[rev-vdW-DF2] H* on Mo(321) at an acac* precoverage of 2.4 nm⁻², 1.67 nm² cell, acac: acetylacetonate: Bader net charge Q_ads = -0.44 e, Δφ on adsorption = 0.03 eV, harmonic ν_max of the adsorbate = 1382 cm^-1
[rev-vdW-DF2] atomic Ir adsorbed on Si-terminated IrSi(011) (axes b < a < c) precovered with 15.3 Si per nm², 1.57 nm² cell (remark: the surface itself rearranges; an adsorbed state may be short-lived; the layer is metastable): Bader net charge Q_ads = -1.60 e, Δφ on adsorption = 0.07 eV, harmonic ν_max of the adsorbate = 160 cm^-1
[rev-vdW-DF2] SiHI2 adsorbed on Co/Si-terminated CoSi(100) precovered with 3.4 CH2CHCH2 per nm², 1.17 nm² cell (remark: the layer rearranges into a higher form than its reference, and a lower one may exist): Bader net charge Q_ads = -0.14 e, Δφ on adsorption = 0.60 eV, harmonic ν_max of the adsorbate = 2140 cm^-1
[rev-vdW-DF2] SiCH3 adsorbed on the (131) surface of C54-phase TiSi2 with mixed Si/Ti termination (lattice parameters a < b < c): Bader net charge Q_ads = -0.23 e, ΔΦ upon adsorption (1 adsorbate per 1.11 nm²) = -0.23 eV, harmonic ν_max of the adsorbate = 3026 cm^-1
[rev-vdW-DF2] O2 on Cp-precovered Ir(111) (1.2 Cp/nm²), in-plane cell area 1.61 nm²: Bader net charge Q_ads = -0.77 e, Δφ on adsorption = 0.16 eV, harmonic ν_max of the adsorbate = 692 cm^-1
[rev-vdW-DF2] SiH3Cl adsorbed on Si-terminated CoSi2(111) precovered with 1.8 PF3 per nm², 1.12 nm² cell: Bader net charge Q_ads = -0.01 e, Δφ on adsorption = -0.16 eV, harmonic ν_max of the adsorbate = 2194 cm^-1
[rev-vdW-DF2] N2H4 on the dmpd-covered Ru(10-15) surface (1.2 dmpd nm⁻²), 1.69 nm² cell, dmpd: 2,4-dimethylpentadienyl: Bader net charge Q_ads = 0.15 e, Δφ on adsorption = -0.47 eV, harmonic ν_max of the adsorbate = 3409 cm^-1
[rev-vdW-DF2] N2H4 on F/Rh(111) at an F precoverage of 9.9 atoms/nm², in-plane cell area 1.01 nm²: Bader net charge Q_ads = 0.61 e, Δφ on adsorption = -1.07 eV, harmonic ν_max of the adsorbate = 3333 cm^-1
[rev-vdW-DF2] Cu(C2H4) adsorbate on Al/Cu-terminated η2-CuAl(001) slab (axes b < c < a): Bader net charge Q_ads = -1.44 e, ΔΦ upon adsorption (1 adsorbate per 1.23 nm²) = -0.09 eV, harmonic ν_max of the adsorbate = 3017 cm^-1
[r²SCAN+rVV10] BCl3 adsorbed on β-Si3N4(10-10) with 4.5 NH2 and 4.5 NH per nm², coverage 0.76 per nm², intact: sum of the net atomic Bader charges over the adsorbate = -0.08 e, adsorption-induced vacuum level shift = 0.88 eV
[rev-vdW-DF2] HCO adsorbed on Si-terminated Mo5Si3(110): Bader net charge Q_ads = -1.29 e, ΔΦ upon adsorption (1 adsorbate per 1.01 nm²) = 0.04 eV, harmonic ν_max of the adsorbate = 2964 cm^-1
[rev-vdW-DF2] O2 on Si-terminated Mo3Si(110) with 17.0 O atoms per nm² preadsorbed, in-plane cell area 1.35 nm² (remark: the surface itself rearranges; the layer rearranges into a lower form than its reference; an adsorbed state may be short-lived; it may split as it lands; the layer has a lower arrangement that the search missed; the search may have missed a lower arrangement of the layer; may include a further rebuilding of the surface): Bader net charge Q_ads = -1.55 e, Δφ on adsorption = 0.55 eV, harmonic ν_max of the adsorbate = 842 cm^-1
[r²SCAN+rVV10] OH adsorbed on hydroxylated monoclinic ZrO2(001), with 7.5 bridging OH per nm², coverage 0.93 per nm², intact: sum of the net atomic Bader charges over the adsorbate = -0.40 e, adsorption-induced vacuum level shift = -0.11 eV, size of the Hirshfeld-partitioned spin moment on the adsorbed species = 0.44 μB
[rev-vdW-DF2] Si-terminated HfSi(210) slab with CH3CH2C adsorbed (bulk axes b < c < a): Bader net charge Q_ads = -1.48 e, ΔΦ upon adsorption (1 adsorbate per 1.07 nm²) = -0.22 eV, harmonic ν_max of the adsorbate = 3009 cm^-1
[r²SCAN+rVV10] RuCp2 adsorbed on AlN(10-10), with one NH2 on each top Al and one H on each top N, not dissociated, surface concentration 1.08E14 cm-2: sum of the net atomic Bader charges over the adsorbate = -0.01 e, adsorption-induced vacuum level shift = -0.12 eV
[rev-vdW-DF2] CH2CHCH on the Al/Rh-terminated (110) surface of RhAl at an initial Al(CH3) coverage of 4.0 nm⁻², in-plane cell area 1.01 nm²: Bader net charge Q_ads = -0.98 e, Δφ on adsorption = -0.12 eV, harmonic ν_max of the adsorbate = 3011 cm^-1
[rev-vdW-DF2] adsorbed RuH(PF3) on Al/Ru-terminated RuAl(110) (remark: a ligand is bound by another atom than usual): Bader net charge Q_ads = -0.67 e, ΔΦ upon adsorption (1 adsorbate per 1.01 nm²) = 0.05 eV, harmonic ν_max of the adsorbate = 1428 cm^-1
[rev-vdW-DF2] SiH3SiHSiH3 adsorbed on Ni/Si-terminated NiSi(111) precovered with 6.9 Cl per nm², 1.16 nm² cell: Bader net charge Q_ads = 0.20 e, Δφ on adsorption = -0.27 eV, harmonic ν_max of the adsorbate = 2208 cm^-1
[r²SCAN+rVV10] Ta(NMe2)5 adsorbed on chlorinated monoclinic HfO2(-111), with 2.3 terminal Cl and 6.9 bridging Cl per nm², coverage 0.76 per nm², intact: sum of the net atomic Bader charges over the adsorbate = 0.04 e, adsorption-induced vacuum level shift = -0.33 eV
[rev-vdW-DF2] PF on Al-terminated Ni2Al3(10-11): Bader net charge Q_ads = -1.57 e, ΔΦ upon adsorption (1 adsorbate per 1.21 nm²) = 0.45 eV, harmonic ν_max of the adsorbate = 665 cm^-1
[r²SCAN+rVV10] AlMe2(OiPr) adsorbed on α-cristobalite SiO2(101) with 4.9 F per nm², not dissociated, surface concentration 0.61E14 cm-2: sum of the net atomic Bader charges over the adsorbate = 0.09 e, adsorption-induced vacuum level shift = -0.84 eV
[rev-vdW-DF2] CH3 adsorbed on Si-terminated PtSi(011) (axes b < a < c) precovered with 6.3 Cl per nm², in-plane cell area 1.58 nm² (remark: the surface itself rearranges): Bader net charge Q_ads = -0.58 e, Δφ on adsorption = -0.18 eV, harmonic ν_max of the adsorbate = 3039 cm^-1
[rev-vdW-DF2] Si3H8 adsorbate on the silicon-terminated (10-12) face of TaSi2 already covered by 11.8 additional silicon atoms per square nanometer, in-plane cell area 1.53 nm²: Bader net charge Q_ads = -0.08 e, Δφ on adsorption = -0.04 eV, harmonic ν_max of the adsorbate = 2145 cm^-1
[rev-vdW-DF2] atomic C on the mixed Al/Co-terminated CoAl(110) surface: Bader net charge Q_ads = -1.66 e, ΔΦ upon adsorption (1 adsorbate per 0.91 nm²) = 0.01 eV, harmonic ν_max of the adsorbate = 869 cm^-1
[r²SCAN+rVV10] SiH3(NiPr2) adsorbed on bare Ti(0001), coverage 0.84 per nm², intact (remark: the slab's magnetism is unchecked; the slab's magnetism is probably much exaggerated; at best metastable, as a reacted form is lower in r2SCAN+rVV10; some Bader basins are ill defined): sum of the net atomic Bader charges over the adsorbate = -0.17 e
[rev-vdW-DF2] PF3* on CsCl-structured RuSi(110), Ru/Si-terminated, precovered with 6.2 P nm⁻², in-plane cell area 0.97 nm²: Bader net charge Q_ads = -0.01 e, Δφ on adsorption = -0.03 eV, harmonic ν_max of the adsorbate = 829 cm^-1
[r²SCAN+rVV10] Hf(NMe2)4 adsorbed on graphite(0001), not dissociated, surface concentration 0.77E14 cm-2: sum of the net atomic Bader charges over the adsorbate = 0.01 e, ΔΦ = -0.03 eV
[rev-vdW-DF2] cyclo[C(CHCH3)CHCHCHCH] adsorbed on Si-terminated NiSi2(111) precovered with 15.6 Si per nm², in-plane cell area 1.15 nm² (remark: the surface itself rearranges; the layer rearranges into a lower form than its reference): Bader net charge Q_ads = -1.13 e, Δφ on adsorption = -0.68 eV, harmonic ν_max of the adsorbate = 3124 cm^-1